| formula | system | method | remark | thermochemical threshold energy at 0 K [eV] |
|---|---|---|---|---|
| the gas-phase dissociative electron attachment e⁻ + SiH2(SMe2) → SiH(SMe2) + H⁻ | - | PBE0-D3(BJ)//ωB97X-D3(BJ) | not checked against measurements | 2.51 |
| the gas-phase dissociative electron attachment e⁻ + ZrF4(PMe3) → ZrF4⁻ + PMe3 | - | PBE0-D3(BJ)//ωB97X-D3(BJ) | not checked against measurements | 0.33 |
| gas-phase dissociative electron attachment e⁻ + MnCp2 → MnCp + Cp⁻ | - | B2GP-PLYP-D3(BJ)//ωB97X-D3(BJ) | not checked against measurements; a ground state's spin is unsure | 0.95 |
| gas-phase dissociative ionization e⁻ + Si(NEtMe)(OMe)2 → Si(NEtMe)(OMe)⁺ + OCH3 + 2 e⁻ | - | B2GP-PLYP-D3(BJ)//ωB97X-D3(BJ) | not checked against measurements | 10.59 |
| gas-phase dissociative electron attachment e⁻ + SnH2(tBu) → SnH2⁻ + tBu | - | r2SCAN-D4//ωB97X-D3(BJ) | not checked against measurements | -0.10 |
| gas-phase dissociative ionization e⁻ + ZrCl(OMe)3 → ZrCl(OMe)2 + OCH3⁺ (rearranged) + 2 e⁻ | - | r2SCAN-D4//ωB97X-D3(BJ) | not checked against measurements | 12.11 |
| capture of a free electron by vapor-phase WCl5(AsH3) with dissociation to WCl5⁻ + AsH3 | - | r2SCAN-D4//ωB97X-D3(BJ) | not checked against measurements | -2.67 |
| SiH3⁺ + Co(CO)4 + 2e⁻ fragmentation channel of gas-phase Co(SiH3)(CO)4 under electron impact | - | PBE0-D3(BJ)//ωB97X-D3(BJ) | not checked against measurements; the double hybrid and the other functionals disagree | 10.52 |
| the gas-phase dissociative electron attachment e⁻ + FeOCl2 → FeCl2 + O⁻ | - | ωB97M-V//ωB97X-D3(BJ) | not checked against measurements; unsure, as CCSD(T) disagrees | 0.34 |
| the gas-phase dissociative ionization e⁻ + InCl2(Me-amd) → InCl(Me-amd) + Cl⁺ + 2 e⁻ | Me-amd: N,N'-dimethylacetamidinato | r2SCAN-D4//ωB97X-D3(BJ) | not checked against measurements | 17.00 |
| gas-phase dissociative ionization e⁻ + SnMe2Br2 → SnMeBr2⁺ + CH3 + 2 e⁻ | - | PBE0-D3(BJ)//ωB97X-D3(BJ) | not checked against measurements | 10.31 |
| gas-phase dissociative ionization e⁻ + NHEt → NEt⁺ (rearranged) + H + 2 e⁻ | parent molecule: ethylaminyl radical | B2GP-PLYP-D3(BJ)//ωB97X-D3(BJ) | not checked against measurements | 10.46 |